compound; method; remark; calculated Tauc gap [eV]; refractive index at 633 nm
amorphous Ta64Si18Hf12Ti6 oxide; r²SCAN with HSE06's shift; a learned potential made the glass; 4.788; 1.985